With HISS, we obtain for a Si dangling bond (backed by two C and one O) near the interface of SiO2 on 3C-SiC(001) (0.8 Å into the 3C-SiC from interface 1, total charge +1, reaction: Si-H + H in a bond of the channel → bare Si + H2) (remark: one path at one site in one model; the bonds that change differ from those named; an end point may not be fully relaxed; more than one step, with one saddle converged; the same calculation in HSE06 missed its lab check) an energy of the transition state relative to the neutral dangling bond alone, H2 in the gas and a hole at the valence edge of 3C-SiC of -0.61 eV.